First-principles data

Co solute at the fcc Cu Σ3 (111)[1-10] STGB (coherent twin) (dopant on Cu site, 6.02 dopant atoms/nm²) was studied in LDA + Landauer transport (remark: the same calculation in r2SCAN missed its lab check on pure metals' clean boundaries; the solute hardly binds there; the solute's site lies off the boundary plane; the functionals differ widely on the added resistance; what a magnetic solute adds depends strongly on the functional; may not be converged), where its AR_↑ equals 0.281 fΩ m² and its specific resistance of the spin-down channel equals 1.37 fΩ m². Co substituting for Al at the Σ5 (310)[001] symmetric tilt grain boundary in CsCl-type NiAl (1.29 solute atoms per nm²) was studied in r²SCAN + Landauer transport (remark: this method missed its lab check on pure metals' clean boundaries; the functionals differ widely on the added resistance; what a magnetic solute adds depends strongly on the functional; may not be converged), where its AR_↑ equals 1.11 fΩ m² and its specific resistance of the spin-down channel equals 1.17 fΩ m². Within r²SCAN + Landauer transport, the Σ25 (430)[001] symmetric tilt grain boundary in fluorite CoSi2 (remark: this method missed its lab check on pure metals' clean boundaries; a lower structure may exist; may depend on the cell's size; its magnetic state is unsure) is found to have an AR_↑ of 2.80 fΩ m² and a specific resistance of the spin-down channel of 2.82 fΩ m². Co at the symmetric Σ11 (113)[1-10] tilt GB in face-centered cubic Rh (dopant on Rh site, 2.78 dopant atoms/nm²) was studied in r²SCAN + Landauer transport (remark: this method missed its lab check on pure metals' clean boundaries; what a magnetic solute adds depends strongly on the functional; may not be converged), where its AR_↑ equals 0.566 fΩ m² and its specific resistance of the spin-down channel equals 0.516 fΩ m². Within PBEsol + Landauer transport, Mn at the Σ3 (111) symmetric tilt boundary about [1-10] in bcc Mo (dopant on Mo site, 2.91 dopant atoms/nm²) (remark: the same calculation in r2SCAN missed its lab check on pure metals' clean boundaries; what a magnetic solute adds depends strongly on the functional; the functionals differ on the solute's moment; may not be converged; its magnetic state is unsure) is found to have an AR_↑ of 1.64 fΩ m² and a specific resistance of the spin-down channel of 1.64 fΩ m². Within LDA + Landauer transport, the body-centred cubic Mo(110) / melt-quenched MoO2 / body-centred cubic Mo(110) structure with a MoO2 thickness near 10 Å (energetically most favorable of 3 small supercell samples, bottom-to-top layer order, in-plane alignment with close-packed rows parallel) (remark: the same calculation in r2SCAN missed its lab check on sharp joins of pure metals; a learned potential made the glass; the film has reacted with the leads; its magnetic state is unsure) is found to have an AR_↑ of 12.5 fΩ m² and a specific resistance of the spin-down channel of 12.5 fΩ m². RuAl (CsCl structure) Σ3 (111)[1-10] STGB containing Co substituted for Ru (with 1.62 solute atoms per square nanometre) was studied in LDA + Landauer transport (remark: the same calculation in r2SCAN missed its lab check on pure metals' clean boundaries; the functionals differ widely on the added resistance; what a magnetic solute adds depends strongly on the functional; the functionals differ on the solute's moment; may not be converged; its magnetic state is unsure), where its AR_↑ equals 2.63 fΩ m² and its specific resistance of the spin-down channel equals 2.63 fΩ m². the body-centred cubic Mo(110) / melt-quenched MoO3 / body-centred cubic Mo(110) structure with a MoO3 thickness near 7 Å (energetically most favorable of 3 small supercell samples, bottom-to-top layer order, in-plane alignment with close-packed rows parallel) was studied in LDA + Landauer transport (remark: the same calculation in r2SCAN missed its lab check on sharp joins of pure metals; a learned potential made the glass; the film has reacted with the leads; its magnetic state is unsure), where its AR_↑ equals 8.91 fΩ m² and its specific resistance of the spin-down channel equals 8.64 fΩ m².